Crystal	Symmetry	Theory	Remark	Energy of mixing from TiO and TiSe in the P-6m2 structure [meV/atom]
Ti6SeO5	P-62m	LAK	doubtful: it includes the strain energy of another functional's geometry	238.0